First-principles data

Task: estimate the PBEsol result for the (100) surface of CaNi2Ga2 in P4/nmm (6.2 Å film).
Answer: work function 3.90 eV

Q: What does PBEsol give for a (11-20)-oriented WSiC2 surface in R3m, rhombohedral (7.7 Å film)?
A: The work function is 4.71 eV.

Q: What does PBEsol give for a (10-10)-oriented RuCoCu surface in P-3m1, trigonal (6.7 Å film)?
A: The work function is 4.73 eV.

Q: What does HSE06 give for a (11-20)-oriented CoAuIn surface in P3m1, trigonal (4.4 Å film)?
A: The work function is 4.36 eV.